Compound	Case	Theory	Remark	Initial-state O 1s binding energy relative to the average for oxygen in the defect-free film [eV]	Defect-induced initial-state shift in the O 1s binding energy of the same atom [eV]
amorphous InGaZnO4 generated with a cooling rate of 270 K/ps	O atom (bonded to 1 Ga and 2 Zn; 3.47 Å from the defect) at interstitial H (charge +1; as a hydroxyl; nearest metals Ga at 2.3 Å, Zn at 2.5 Å, Zn at 2.6 Å, Ga at 2.6 Å and Zn at 2.8 Å)	DFT-r2SCAN	not checked against measurements; a learned potential made the glass; includes a lasting rearrangement of the glass; without the cell's charged background, about 0.2 eV higher per unit of positive charge; with the core hole its sign may differ	0.14	-0.02